Calculated properties

## amorphous SiO2 with 4.1 OH per nm², reaction O-H* + O-Al(OiPr)2* → (O)2Al(OiPr)* + iPrOH (later ligand exchange; following O-H* + Al(OiPr)3 → O-Al(OiPr)2* + iPrOH; the grafted Al is bonded to one O and one OH of the surface), 1.45 nm² cell
rev-vdW-DF2//r2SCAN+rVV10 results
remark: r2SCAN+rVV10 missed its lab check on barriers; one patch of a glass that a learned potential made
reaction barrier: 0.06 eV
back-reaction barrier from the surface-bound products: 0.22 eV
largest energy rise from any state to any later state along the reaction coordinate, including product desorption: 1.83 eV

## AlN(10$\bar{1}$0) with all top-layer Al and N atoms singly terminated by OH and H, respectively, etch step *Al + *OH + HF(g) + H2O(g) → *Al-F + H2O(g) + H2O(g) (HF turning OH into H2O, with H2O as the proton's relay), 0.93 nm² cell
r2SCAN+rVV10 results
remark: not checked against measurements; the surface is metastable, as it has a lower form
activation energy from the adsorbed state: 0.39 eV
E$_{TS}$ (relative to separated reactants): -0.91 eV
energy barrier for the back reaction from the adsorbed product complex: 0.58 eV
overall activation barrier including desorption (largest uphill energy difference from any state to a later one): 1.06 eV

## bare Si(001)-(2×1) surface, biaxial strain −3.0%, reaction Bi (adatom) + Si (top layer) → Bi (top layer) + Si (adatom) (an adatom's exchange into the top layer), 2.22 nm² cell
r2SCAN+rVV10 results
remark: not checked against measurements
ΔE‡: 1.33 eV
barrier for the reverse reaction: 1.28 eV

## H/Ge(111) at a coverage of one H on every top-layer Ge atom, etch step (*Ge)SiHCl2 + HF(g) → *GeH + SiHCl2F(g) (HF breaking the last Si-Ge back bond), 1.25 nm² cell
rev-vdW-DF2//r2SCAN+rVV10 results
remark: r2SCAN+rVV10 missed its lab check on barriers
activation energy from the adsorbed state: 1.44 eV
E$_{TS}$ (relative to separated reactants): 1.23 eV
energy barrier for the back reaction from the adsorbed product complex: 2.25 eV

## chlorine-passivated germanium (001) surface with 2×1 periodicity, reaction P(SiH3)3(g) + Cl* → P(SiH3)2* + SiH3Cl(g) (exchange with a surface group; the two bonds swap partners) at a surface Sn atom next to Ge, 2.56 nm² cell
ωB97M-V//r2SCAN+rVV10 results
remark: not checked against measurements
activation energy from the adsorbed state: 0.71 eV
TS energy vs. separated reactants: 0.05 eV
reverse barrier height with respect to the products in their adsorbed state: 0.96 eV
overall barrier height, largest energy difference between any state and a later, higher one, counting desorption: 0.71 eV

## HfF$_4$ in the amorphous phase, ligand transfer F* + HBr → Br* + HF, which hands Br to a top Hf atom (originally bonded to 6 F), 1.39 nm² cell
ωB97M-V//r2SCAN+rVV10 results
remark: r2SCAN+rVV10 missed its lab check on barriers; one site of one small amorphous model
activation energy from the adsorbed state: 0.44 eV
E$_{TS}$ relative to the separated reactants: -0.01 eV
energy barrier of the back reaction from the adsorbed products: 0.36 eV
maximum energy climb along the path through desorption, from any state to a later one: 0.62 eV

## MgCl$_2$ (10$\bar{1}$4) surface, ligand transfer Cl* + Hdmae → dmae* + HCl (dmae = 2-dimethylaminoethoxide), which hands dmae to a top Mg atom (originally bonded to 5 Cl), 1.56 nm² cell
r2SCAN+rVV10 results
remark: this method missed its lab check on barriers; a lower path may exist
activation energy from the adsorbed state: 1.33 eV
E$_{TS}$ relative to the separated reactants: -0.19 eV
energy barrier of the back reaction from the adsorbed products: 0.52 eV

## hydroxylated monoclinic HfO$_2$(001), with 7.6 bridging OH per nm², reaction O-H* + O-Mg(C5H5)* → (O)2Mg* + CpH (later ligand exchange; following O-H* + MgCp2 → O-Mg(C5H5)* + CpH; the grafted Mg is bonded to two O and one OH of the surface), 1.06 nm² cell
HSE06-D3(BJ)//r2SCAN+rVV10 results
remark: r2SCAN+rVV10 missed its lab check on barriers
reaction barrier: 1.45 eV
back-reaction barrier from the surface-bound products: 0.27 eV

## (10$\bar{1}$0) surface of β-Si$_3$N$_4$ terminated by NH$_2$ (4.5 nm⁻²) and NH (4.5 nm⁻²), etch step (*N)3SiF + HCl(g) → (*N)2SiClF + *NH (HCl breaking the Si-N back bond), 1.32 nm² cell
r2SCAN+rVV10 results
remark: this method missed its lab check on barriers; a higher saddle may lie on the way; a proton is already shared or passed in the adsorbed state
activation energy from the adsorbed state: 2.18 eV

## hydroxylated bixbyite In2O3(111), with 3.4 bridging OH per nm², reaction O-H* + AlCl3 → O-AlCl2* + HCl (first ligand exchange), 1.78 nm² cell
ωB97M-V//r2SCAN+rVV10 results
remark: r2SCAN+rVV10 missed its lab check on barriers; the saddle may be that of another motion
activation energy from the adsorbed state: 1.20 eV
TS energy vs. separated reactants: -2.07 eV
reverse barrier relative to an intermediate state: 0.31 eV
overall barrier height, largest energy difference between any state and a later, higher one, counting desorption: 1.53 eV

## Si$_{0.5}$Ge$_{0.5}$(100)-(2×1):H surface (one H per dimer atom), reaction Si-H* + SiCl4 → Si-SiCl3* + HCl (ligand exchange on a hydrogen-ended surface), 1.22 nm² cell
RPBE//r2SCAN+rVV10 results
remark: not checked against measurements; one random arrangement of the alloy
activation energy from the adsorbed state: 2.42 eV
TS energy vs. separated reactants: 2.68 eV
reverse barrier height with respect to the products in their adsorbed state: 1.83 eV
overall barrier height, largest energy difference between any state and a later, higher one, counting desorption: 2.68 eV

## otherwise clean Ge(001)-2×1, with one P atom as the first atom's partner in its dimer, reaction Cl* + H* → HCl(g) (recombinative desorption) at neighbouring atoms of two dimers in one row (Ge-Cl and Ge-H), 2.56 nm² cell
r2SCAN+rVV10 results
remark: this method missed its lab check on barriers
ΔE‡: 2.00 eV
reverse barrier height with respect to the products in their adsorbed state: 0.19 eV
overall barrier height, largest energy difference between any state and a later, higher one, counting desorption: 2.12 eV

## bare bixbyite Y2O3(111), etch step *OH + *OH → *O + H2O(g) (H2O forming from OH and a neighbouring OH; once the site has reacted with 2 HCl), 1.94 nm² cell
HSE06-D3(BJ)//r2SCAN+rVV10 results
remark: not checked against measurements; the initial surface may have a lower form; the saddle may be that of another motion
E$_{act}$: 2.20 eV
energy barrier for the back reaction from the adsorbed product complex: 0.07 eV

## LaF$_3$ (0001) surface, ligand transfer F* + HfCl4 → Cl* + HfFCl3, which hands Cl to a top La atom (originally bonded to 9 F), 1.33 nm² cell
RPBE//r2SCAN+rVV10 results
remark: r2SCAN+rVV10 missed its lab check on barriers; a higher saddle may lie on the way; a lower path may exist
activation energy from the adsorbed state: 0.26 eV
E$_{TS}$ relative to the separated reactants: 0.31 eV
energy barrier of the back reaction from the adsorbed products: 0.65 eV
maximum energy climb along the path through desorption, from any state to a later one: 0.31 eV

## (110) surface of ZnF$_2$ with one extra ZnF$_2$ unit, ligand transfer F* + AlCl(CH3)2 → CH3* + AlFCl(CH3), which hands CH3 to the added Zn atom (originally bonded to 5 F), 1.65 nm² cell
ωB97M-V//r2SCAN+rVV10 results
remark: r2SCAN+rVV10 missed its lab check on barriers; a higher saddle may lie on the way; a surface atom is also pulled from its site
activation energy from the adsorbed state: 0.33 eV
E$_{TS}$ relative to the separated reactants: -1.95 eV
energy barrier of the back reaction from the adsorbed products: 0.73 eV

## 3C-SiC(001)-2×1 with H on all other surface sites, reaction BH2* → BH* + H* (decomposition of an adsorbed fragment; the group's H moves to a surface Si atom that is bonded to its site) at the two atoms of one dimer (Si-BH2 and bare Si), 1.52 nm² cell
RPBE//r2SCAN+rVV10 results
remark: r2SCAN+rVV10 missed its lab check on barriers; other bonds change too; the surface rearranged as it relaxed
ΔE‡: 0.86 eV
barrier for the reverse reaction: 0.96 eV

## glassy TiSi$_2$O$_6$, reaction Si-O + NH3 → Si-NH2 + H-O of one molecule with one Si-O bond, at one 1.64 Å bond picked for a low transition state, with the attacked Si bonded to 4 O, and the leaving O to 1 Si and 1 Ti at an angle of 140° to the bond
rev-vdW-DF2 on r2SCAN+rVV10 geometries results
remark: barely checked against measurements; a learned potential made the glass; other bonds change too; probably about 0.2 eV too low, to judge by coupled cluster on molecules; the search is unsure in glasses with a metal; includes the molecule's move from another atom, where it may react more easily
reaction barrier measured from the molecule's most stable state beside the bond: 0.97 eV

## amorphous Si$_2$N$_2$O surface with 1.7 NH$_2$/nm², 3.4 OH/nm² and 3.4 NH/nm², etch step (*NH)2(*O)SiF + HCl(g) → (*NH)(*O)SiClF + *NH2 (HCl breaking the Si-N back bond), at the Si that starts bonded to F at 1.59, O at 1.64, N at 1.69 and N at 1.71 Å, whose 1.71 Å bond breaks, 1.18 nm² cell
HSE06-D3(BJ)//r2SCAN+rVV10 results
remark: r2SCAN+rVV10 missed its lab check on barriers; a higher saddle may lie on the way; a proton is already shared or passed in the adsorbed state; its edge-sharing tetrahedra may be unusually reactive; one patch of a glass that a learned potential made; one site of one small amorphous model; the saddle covers only a later part of the step; the surface is metastable, as it has a lower form
activation energy from the adsorbed state: 1.04 eV

## Ru(10$\bar{1}$0) with a terrace O coverage of 9.8 nm⁻², etch step *RuO + *O → RuO2(g) (the Ru is an adatom, and takes O from the terrace), 0.92 nm² cell
rev-vdW-DF2//r2SCAN+rVV10 results
remark: not checked against measurements; another form of the site takes a further ligand with no barrier; its electronic state is in doubt; r2SCAN+rVV10's magnetism here may be an artefact
kinetic barrier: 0.14 eV
energy barrier of the back reaction from the adsorbed products: 0.39 eV

## fluorinated β-Ga2O3(010), with 11.6 F per nm², ligand transfer F* + TiCl4 → Cl* + TiFCl3, which hands Cl to a top Ga atom (originally bonded to 3 F and 2 O; already with 2 Cl in place of as many F), 1.37 nm² cell
HSE06-D3(BJ)//r2SCAN+rVV10 results
remark: r2SCAN+rVV10 missed its lab check on barriers; no saddle was found; the ligand ends on another atom; the surface is metastable, as it has a lower form
activation energy from the adsorbed state: 0.78 eV

## amorphous Ta$_2$O$_5$ with an areal OH density of 4.7 groups/nm², reaction O-H* + O-AlMe2* → (O)2AlMe* + CH4 (later ligand exchange; following O-H* + AlMe3 → O-AlMe2* + CH4; the grafted Al is bonded to one O and one OH of the surface), 1.27 nm² cell
RPBE//r2SCAN+rVV10 results
remark: r2SCAN+rVV10 missed its lab check on barriers; one patch of a glass that a learned potential made
ΔE‡: 1.03 eV
reverse barrier height with respect to the products in their adsorbed state: 1.39 eV

## hydroxylated hexagonal La$_2$O$_3$(0001) surface with 10.0 OH/nm², reaction O-H* + AlEt3 → O-AlEt2* + C2H6 (first ligand exchange), 1.20 nm² cell
ωB97M-V//r2SCAN+rVV10 results
remark: r2SCAN+rVV10 missed its lab check on barriers
activation energy from the adsorbed state: 0.65 eV
TS energy vs. separated reactants: -1.81 eV
reverse barrier height with respect to the products in their adsorbed state: 1.96 eV

## Si(100)-2×1 fully terminated by H–Si–Si–H dimers, reaction Si-H* + SiH2(NHtBu)2 → Si-NHtBu* + SiH3(NHtBu) (ligand's swap with surface hydrogen), 1.18 nm² cell
rev-vdW-DF2//r2SCAN+rVV10 results
remark: not checked against measurements
activation energy from the adsorbed state: 1.36 eV
energy of the transition state with respect to the infinitely separated reactants: 0.76 eV
back-reaction barrier from the surface-bound products: 1.19 eV
largest energy rise from any state to any later state along the reaction coordinate, including product desorption: 1.36 eV

## bare GaAs(110), reaction Ga(C2H5)3(g) → Ga(C2H5)2* + C2H5* (dissociative adsorption; Ga(C2H5)2 goes to the As atom and C2H5 to the Ga atom) at two bonded surface atoms (bare Ga and bare As), 1.35 nm² cell
r2SCAN+rVV10 results
remark: this method missed its lab check on barriers; no saddle was found; the barrier from the intact adsorbed state is unknown
activation barrier from the start of the path: 0.00 eV